Computed values

We ran LDA on a Bi dopant on a Cu site in Cu2SnTe3 [Cm] (substituted fraction x = 1/10) and found that its DOS near EF (about ±0.4 eV) is 0.330 states/eV per atom.

We ran LDA on neutral interstitial H in H6PtSr2 [Cmce] (36-atom host supercell) and found that its calculated HOMO-LUMO gap is 0.000 eV.

We ran MACE-MPA-0 (machine-learned potential) on C4Hf2SiTi [P3m1] (remark: doubtful: it relaxed to a cell whose proportions differ from the given one's by over 8%) and found that its cell volume per atom is 13.7 Å³ per atom.

When Pd substituting for Pt in PtAg3 [Pm-3m] (1 in 8) is calculated with HSE06, the DOS near EF (about ±0.4 eV) is 0.230 states/eV per atom.

We ran PBEsol+SOC on a Pb dopant on a Sn site (next to 3 Ge and 1 Si) in Ge7Si7Sn2 [Pm] (substituted fraction x = 1/4) (remark: doubtful: it includes the strain energy of another functional's geometry) and found that its ΔE_sub is 0.78 eV.

When a (100) film of HfTiC2 (about 10 Å thick ({110} on the underlying cubic axes), with Mo for the outermost Ti) is calculated with PBEsol, the DOS near EF (about ±0.2 eV) is 0.448 states/eV per atom.

When a thin (100)-oriented layer of AgTiZr (ca. 9 Å thick) is calculated with HSE06, the DOS near EF (about ±0.2 eV) is 0.585 states/eV per atom.

We ran r2SCAN on a (11-20)-oriented AgCo2Ru surface [P3m1] (slab thickness = 7.9 Å) and found that its surface formation energy is 1.74 J m-2.